orthorhombic ZnGaAsS (space group Pmm2, no. 25) was studied in r²SCAN, where its volume per atom equals 21.2 Å^3/atom. Within HSE06, Ca4SnTe5 (space group P21/m) is found to have a calculated Eg^dir of 1.20 eV and a calculated band gap with SOC of 1.14 eV.